When the MoCp2H2/N2O thermal ALD process for Mo on Mo(110) (doses: 10 Pa for 2 s then 100 Pa for 10 s, with 5 s purges) is calculated with a mean-field microkinetic model on RPBE//rev-vdW-DF2 (worse than guessing on published processes) (remark: this model missed its lab check; the model has no sink for the precursor's carbon, so any that stays limits growth; saturation is unsure, as dense layers rebuild the surface), the minimum ALD-window substrate temperature (50–400 °C scanned) is 300 °C.

We ran transition-state theory on rev-vdW-DF2//r2SCAN+rVV10 on the etch step (*Ge)2(*GeH)Ge(SH) + HF(g) + HF(g) → (*Ge)2(*GeH)GeF + HF(g) + H2S(g) (HF replacing SH, with a second HF as the proton's relay) on Ge(100)-(2×1):H,SH in which every dimer carries one SH and one H and every SH sits on the same side of the row (at a site where one Ge atom starts bonded to S at 2.26, Ge at 2.45, Ge at 2.46, Ge at 2.50 Å, 1.28 nm² cell) (remark: r2SCAN+rVV10 missed its lab check on barriers; the products lie above the transition state) and found that its log10 of the first-order rate constant in s⁻¹ for reaction of the adsorbed reactant at 25 °C is 0.8, its log10 of the first-order rate constant in s⁻¹ for reaction of the adsorbed reactant at 250 °C is 5.5 and its log10 of the first-order rate constant in s⁻¹ for reaction of the adsorbed reactant at 600 °C is 8.0.

When a Zn atom (bonded to 4 O; 2.85 Å from the defect) at interstitial H (charge +1; as a hydroxyl; nearest metals Zn at 2.5 Å, Zn at 2.6 Å, In at 2.7 Å, Zn at 2.9 Å and Zn at 3.0 Å) in melt-quenched amorphous InGaZnO4 (quench rate 3 K/ps) is calculated with HSE06 on r2SCAN geometries (remark: such values missed their lab check; a learned potential made the glass), the ⁶⁷Zn NMR quadrupolar coupling parameter C_Q is 27.9 MHz.

We ran CCSD(T)//ωB97X-D3(BJ) on the gas-phase silylation TiF4 + SiH2Cl2 → Ti(SiHCl2)F3 + HF (remark: not checked against measurements) and found that its enthalpy of reaction at 298 K is 192.8 kJ mol⁻¹.

When an O atom (bonded to 4 Zn at 1.96 to 2.09 Å) in amorphous 1:1:2 indium-gallium-zinc oxide (defect-free, quenched sample 3) is calculated with LAK on r2SCAN geometries (remark: such values missed their lab check; a learned potential made the glass), the oxygen-17 quadrupolar coupling C_Q is 4.34 MHz.

When the reaction Ru(EtCp)(NC4H4) → C11H12NRu* + H* (by C-H scission; Ru(EtCp)(NC4H4) = (ethylcyclopentadienyl)(pyrrolyl)ruthenium) on clean C54-TiSi2(001) surface (1.57 nm² cell) is calculated with r2SCAN+rVV10 (remark: this method missed its lab check on barriers; the adsorbed molecule has a nearly broken bond; the slab has a lower form), the reaction barrier from the adsorbed state is 1.00 eV.

We ran r2SCAN+rVV10 on the reaction [C6H5S]* + HfCl4 → Cl* + [C6H5S]HfCl3 at a full inhibitor layer of benzenethiol (bound by PhSH + OH* → C6H5S* + H2O; 4.2 per nm²), less one molecule per cell, on amorphous HfO2 surface with an OH density of 6.7 nm⁻² (1.19 nm² cell) (remark: not checked against measurements; in the adsorbed product the ligand only bridges to the surface; one patch of a glass that a learned potential made) and found that its ΔE_rxn (separated reactants → adsorbed products) is -0.91 eV.

We ran r2SCAN-D4//ωB97X-D3(BJ) on the gas-phase ion-pair formation e⁻ + SeMe(vinyl) → SeMe⁻ + C2H3⁺ + e⁻ (remark: not checked against measurements) and found that its thermochemical threshold E_th(0 K) is 10.08 eV.

When an O atom (bonded to 4 In; 3.29 Å from the defect) at an O vacancy (charge 0; the missing O was bonded to 3 In; nearest metals In at 1.5 Å, In at 2.0 Å, In at 2.3 Å, In at 3.4 Å and In at 3.6 Å) in a-In2O3 is calculated with HSE06 on r2SCAN geometries (remark: such values missed their lab check; a learned potential made the glass; it may ionize in a larger cell), the oxygen-17 quadrupolar coupling C_Q is 1.09 MHz.

We ran transition-state theory on r2SCAN+rVV10 on the reaction Ti(NMe2)4 → Ti(NMe2)3* + NMe2* (Ti(NMe2)4 = tetrakis(dimethylamido)titanium) on amorphous TiO2 surface with an OH density of 4.1 nm⁻² (1.46 nm² cell, gas at 10 Pa) (remark: this method missed its lab check on sticking probabilities; a higher saddle may lie on the way; one patch of a glass that a learned potential made; with estimated vibrations) and found that its log10(ν / s⁻¹) of the reaction out of the adsorbed state at 250 °C is 13.1 and its log10 k_fwd (k_fwd in s⁻¹, adsorbed reactant) at 250 °C is 10.6.

We ran transition-state theory on HSE06-D3(BJ)//r2SCAN+rVV10 on the reaction [C2H3O2]* + MoF6 → F* + [C2H3O2]MoF5 at a full inhibitor layer of acetic acid (bound by AcOH + OH* → C2H3O2* + H2O; 3.4 per nm²), less one molecule per cell, on amorphous SiO2 with 4.1 OH per nm² (1.45 nm² cell, gas at 10 Pa) (remark: not checked against measurements; from a constrained structure, not a true saddle; one patch of a glass that a learned potential made; the slab has a lower form; with estimated vibrations) and found that its Arrhenius activation energy of the reaction from the adsorbed state at 400 °C is 1.00 eV, its log10 k_fwd (k_fwd in s⁻¹, adsorbed reactant) at 400 °C is 5.8, its log10 of the backward rate constant (s⁻¹) at 400 °C is 0.5 and its log10 of the probability of reaction per gas-surface collision at 400 °C is -9.7.

When the reaction RhH(CO)* → Rh(CO)* + H* on Rh(111) is calculated with rev-vdW-DF2, the breaking Rh-H bond distance at the TS is 1.81 Å, the imaginary frequency of the transition state (magnitude, rigid slab) is 360 cm⁻¹, the Bader charge on the adsorbate in the transition state (net) is -0.21 e and the zero-point energy correction to the forward activation energy is -0.05 eV.